First-principles data

With r2SCAN on HSE06 geometries, we obtain for the fluorine-nitrogen pair (F_O–N_O) in zincite (ZnO) (charge +1, spin 1/2, about Cs symmetry, nucleus: Zn with 1 N at 1.91 Å and 2 O at 1.92 Å, 1.91 Å from the atom with the most spin) (remark: the isotropic part lacks core polarization) a ⁶⁷Zn isotropic hyperfine interaction A_iso of -32.3 MHz and a ⁶⁷Zn dipolar hyperfine coupling T (A∥ = a_iso + 2T) of -3.53 MHz.

Calculations on Se on O's site in InGaZnO4 (P2/m) (Ga and Zn ordered in rows, charge +1, spin 1/2, on the O site with 2 Ga and 2 Zn at a mean 2.03 Å, about Cs symmetry, nucleus: Zn with 4 O at 1.90 to 2.03 Å and 1 Se at 2.51 Å, 2.51 Å from the atom with the most spin) with PBEsol on HSE06 geometries (remark: this charge is never the stable one; the isotropic part lacks core polarization) yield a ⁶⁷Zn isotropic hyperfine interaction A_iso of -8.16 MHz and a ⁶⁷Zn dipolar hyperfine coupling T (A∥ = a_iso + 2T) of 6.10 MHz.